Computed values

1. Ta7Ni in I4/mmm: r2SCAN DOS near EF (about ±0.2 eV) 0.710 states/eV per atom
2. BaCaAg2As2 in P-3m1, +1.5% uniaxial strain along [11-20]: HSE06 mean atomic volume 25 Å3/atom
3. Ga2S2Te in I41md, -1% biaxial strain in the (110) plane: HSE06 mean atomic volume 26 Å3/atom
4. CrNb3C2N2 in P3m1: r2SCAN mean atomic volume 10 Å3/atom